We ran ωB97M-V/C-PCM//B3LYP-D4 on Si-O bond rupture in the Si(C6H5)(OH)2-OSiH3 model cluster by H3PO4-assisted water attack in aqueous solution, representing a low-k film or a silane monolayer (1 M etchant, 3 more waters treated explicitly, associative channel, distinct from the lowest-lying path found) (remark: this method missed its lab check) and found that its Gibbs energy barrier at 25 °C (largest rise from the reactants or any minimum reached first) is 93.9 kJ/mol.
We ran PBEsol on r2SCAN geometries on amorphous La2O3 with one added Sn atom (+4 charge state, Fermi level at the middle of the gap, averaged over supercells using the most stable site in each) (remark: not checked against measurements; a learned potential made the glass; the glass settled further in some cells; this method may prefer other sites) and found that its solution energy (against bulk Sn) is 0.59 eV and its solution energy (against a free Sn atom) is -2.98 eV.
We ran r2SCAN meta-GGA on the vacancy-N pair (V(Si)–N(i)) in HfSi2 (Cmcm, no. 63) (V_Si on 4c, nearest neighbor of the site Si at 2.39 Å) and found that its relaxation volume (216-site supercell) is 4.7 Å³, its distance from the defect atom to the nearest Si atom is 1.75 Å, its distance from the N defect atom to the center of the vacant site is 1.99 Å and its Bader charge of the N defect atom is -1.99 e.
We ran r2SCAN+rVV10//rev-vdW-DF2 on the reaction Hf(CH3)2Cp2* → Hf(CH3)Cp2* + CH3* on Si-terminated HfSi(210) (axes b < c < a) (remark: this method puts whole depositions too far uphill) and found that its reaction energy (each species adsorbed separately) is -0.27 eV.
When the Na-Hf pair (Na(i)–Hf(Si)) in quartz (SiO2) (P3_221, no. 154) (overall spin moment 0 μB when the defect charge is +1, 1 μB when it is 0) is calculated with DD-r2SCAN (remark: one charge is never the lowest (negative U); from an extrapolated curve; such barriers missed their lab check, and real ones can be far lower), the classical capture barrier from the configuration-coordinate curves (electron capture at charge +1) is 0.01 eV and the Marcus capture barrier (electron capture at charge +1) is 0.01 eV.
We ran RPBE//rev-vdW-DF2 on NiCp2 adsorbed on Ni/Si-terminated NiSi(111) precovered with 2.6 N(CH3)2 per nm² (in-plane cell area 1.54 nm²) (remark: the same calculation in rev-vdW-DF2 missed its lab check on clean surfaces) and found that its adsorption energy (negative if bound) is 0.73 eV and its change in adsorption energy from the clean surface (positive if weaker) is 1.40 eV.
When the band of the C-H stretch of CH bonded to two C, Ir and Ru (one mode per cell) at the reacting site after the step Ru(EtCp)2 → C14H17Ru* + H* (Ru(EtCp)2 dissociates at a C-H bond of an ethyl's CH3) on clean Ir(111) (in-plane cell area of 1.0 nm²) is calculated with rev-vdW-DF2 (remark: the product may have lower forms), the mean length of the stretching bonds is 1.146 Å.
When the reaction MoCp2Cl2* → Mo(cyclo[CCHCHCHCH])CpCl2* + H* on Mo(110) precovered with 5.7 CH3 per nm² (in-plane cell area 1.75 nm²) is calculated with rev-vdW-DF2 (remark: this method missed its lab check on clean surfaces' barriers; any barrier to entering the layer is left out), the energy of the transition state relative to the gas-phase reactant is -0.84 eV.
When the second transition state in the aqueous cleavage of the Si-O bond of Si(CH2CH2CF3)(CH3)2-OSiH3 (a cluster model of a silylated oxide or low-k film) by OH⁻ (3 further explicit waters, etchant at 1 mol/L, associative path; at this point: Si-O breaks) is calculated with ωB97M-V/SMD//B3LYP-D4, the Si-O Wiberg bond order (bond to the leaving group) is 0.20, the intrinsic atomic orbital charge on the central Si is 1.52 e and the intrinsic atomic orbital charge on the leaving O is -1.06 e.
When Mg on Ti's site in tetragonal SrTiO3 (I4/mcm) (net spin 0 μB at charge 0 and 1 μB at charge -1, in a metastable form at charge -1) is calculated with DD-r2SCAN (remark: one charge is never the lowest (negative U); one vibration describes it poorly; depends on the cell's size; may include a distortion of the host itself; such barriers missed their lab check, and real ones can be far lower), the classical capture barrier from the configuration-coordinate curves (hole capture at charge -1) is 0.68 eV.
When a normal Si–Si bond in the vicinity of the Si0.5Ge0.5(001)/SiO2 interface (Si0.5Ge0.5 at the in-plane lattice constant of Si) (1.6 Å into the Si0.5Ge0.5 from interface 1, total charge 0, reaction: Si-Si + HCl → Si-Cl + H-Si) is calculated with r2SCAN+rVV10 (remark: one path at one site in one model; more than one step, with one saddle converged; not checked against measurements), the forward barrier is 1.32 eV and the reverse barrier is 0.82 eV.
When the Hf-C pair (Hf(Si)–C(Si)) in beta-Si3N4 (charge -3, spin 1/2, about C1 symmetry, nucleus: C with 2 N at 1.38 to 1.42 Å and 1 Si at 1.93 Å, part of the defect and with the most spin) is calculated with r2SCAN on HSE06 geometries, the net spin on the atom (in its Voronoi cell) is 0.528 electrons.